At the LAK with a full core hole on r2SCAN geometries level, an O atom (of a hydroxyl; neighbours Ga at 1.87 Å (which has 4 O), Zn at 2.00 Å (4 O); H at 0.989 Å; 0.99 Å from the defect) at interstitial H (charge +1; as a hydroxyl; nearest metals Ga at 2.3 Å, Zn at 2.4 Å, Zn at 2.5 Å, Ga at 2.6 Å and Zn at 3.2 Å) in a-InGaZnO4 model prepared by cooling at 3 K/ps (1 eV broadening applied, energy calibrant: measured ZnO peak) (remark: such values missed their lab check; a learned potential made the glass) shows an O K-edge XANES onset energy at σ = 0.25 Mb of 533.93 eV, a center of gravity of the O K-edge absorption from 528 to 548 eV of 539.51 eV, an O K-edge XAS peak position (1st of 3 peaks) of 536.1 eV, a photon energy of O K-edge absorption peak 2 of 3 of 538.8 eV and an O K-edge absorption peak energy (3rd of 3 peaks) of 546.7 eV.

According to r2SCAN with half a core hole, an O atom (neighbours Ga at 1.87 Å (which has 4 O), Zn at 2.06 Å (4 O), In at 2.16 Å (6 O), In at 2.26 Å (5 O)) in In-Ga-Zn oxide (amorphous, 5:1:6 metal atomic ratio) (non-defective cell, melt-quench realization 2, spectrum broadened by 1 eV, photon energies calibrated using the experimental ZnO peak) (remark: such values missed their lab check; a learned potential made the glass) has an O K-edge XANES onset energy at σ = 0.25 Mb of 532.01 eV, a center of gravity of the O K-edge absorption from 528 to 548 eV of 539.06 eV, an O K-edge XAS peak position (1st of 3 peaks) of 534.5 eV, a photon energy of O K-edge absorption peak 2 of 3 of 536.2 eV and an O K-edge absorption peak energy (3rd of 3 peaks) of 539.0 eV.

At the LAK with a full core hole on r2SCAN geometries level, an O atom (neighbours Ga at 1.84 Å (which has 4 O), Zn at 1.95 Å (4 O), Ga at 1.98 Å (5 O)) in In-Ga-Zn oxide (amorphous, 1:2:1 metal atomic ratio) (non-defective cell, melt-quench realization 4, spectrum broadened by 1 eV, photon energies calibrated using the experimental ZnO peak) (remark: such values missed their lab check; a learned potential made the glass) shows an O K-edge XANES onset energy at σ = 0.25 Mb of 532.36 eV, a center of gravity of the O K-edge absorption from 528 to 548 eV of 538.66 eV, an O K-edge XAS peak position (1st of 4 peaks) of 534.1 eV, a photon energy of O K-edge absorption peak 2 of 4 of 539.8 eV, an O K-edge absorption peak energy (3rd of 4 peaks) of 542.6 eV and an O K-edge XANES peak energy (peak 4 of 4) of 546.4 eV.